Simulation summary

1. Al3BN4 (Cm, No. 8), (31-3) surface plane: r2SCAN surface energy σ 1.86 J/m2
2. NbW4 (C2/m), (201) surface: r2SCAN surface energy σ 3.69 J/m2
3. Ag2Pd3S (P4_132, No. 213), (111) surface plane, alternate slab termination: r2SCAN surface energy σ 0.96 J/m2
4. SnLi2S3 (C2/c, No. 15), (001) surface plane: r2SCAN+rVV10 surface energy σ 0.59 J/m2
5. V5Si4 (Pnma), (101) surface: r2SCAN surface energy σ 1.95 J/m2
6. Ir3Zr5 (P6_122, No. 178), (0001) surface plane: r2SCAN surface energy σ 1.82 J/m2
7. VNb (Pm-3m, No. 221), (110) surface plane: r2SCAN surface energy σ 2.25 J/m2
8. Al27AsP26 (F-43m, No. 216), (110) surface plane: r2SCAN surface energy σ 1.04 J/m2
9. FeY3Ge3 (C2/m, No. 12), (20-1) surface plane: r2SCAN surface energy σ 0.98 J/m2
10. Na2BaGeO4 (P213), (100) surface: r2SCAN (remark: perhaps lowered by a distortion) surface energy σ 0.54 J/m2
11. Fe7GaP8O32 (P1, No. 1), (10-2) surface plane: r2SCAN+U surface energy σ 0.50 J/m2
12. SnMgSr (Pnma, No. 62), (100) surface plane: r2SCAN surface energy σ 0.72 J/m2